- orthorhombic MgSc₃O (Pmmm): HSE06 formation energy per atom -1.23 eV per atom